{"compound": "tetragonal UPd2Ge2", "space_group": "I4/mmm, No. 139", "method": "r2SCAN+rVV10", "total magnetic moment per atom [μB/atom]": 0.00}
{"compound": "AgTe", "space_group": "Cmcm", "method": "r2SCAN", "total magnetic moment per atom [μB/atom]": 0.00}
{"compound": "monoclinic NbClF3", "space_group": "C2/m, No. 12", "method": "r2SCAN+rVV10", "total magnetic moment per atom [μB/atom]": 0.00}
{"compound": "MoNi9", "space_group": "P-1", "method": "PBE", "total magnetic moment per atom [μB/atom]": 0.00}
{"compound": "cubic Lu3GaN", "space_group": "Pm-3m, No. 221", "method": "PBE", "total magnetic moment per atom [μB/atom]": 0.00}
{"compound": "rhombohedral CaMn2TiO6", "space_group": "R3, No. 146", "method": "PBE", "total magnetic moment per atom [μB/atom]": 0.00}
{"compound": "SmAgSb2", "space_group": "P4/nmm", "method": "PBEsol", "remark": "4f moments left out", "total magnetic moment per atom [μB/atom]": 0.00}
{"compound": "half-Heusler NbIrSn", "method": "r2SCAN", "total magnetic moment per atom [μB/atom]": 0.00}
{"compound": "hexagonal Tc2RuPd", "space_group": "P63/mmc, No. 194", "method": "r2SCAN", "total magnetic moment per atom [μB/atom]": 0.00}
{"compound": "triclinic La(OH)3·H2O", "space_group": "P1, No. 1", "method": "r2SCAN+D4", "total magnetic moment per atom [μB/atom]": 0.00}
{"compound": "MgMn(CO3)2", "space_group": "P2/c", "method": "r2SCAN+U", "total magnetic moment per atom [μB/atom]": 0.00}
{"compound": "hexagonal CaAl2P2", "space_group": "P63/mmc, No. 194", "method": "PBEsol", "total magnetic moment per atom [μB/atom]": 0.00}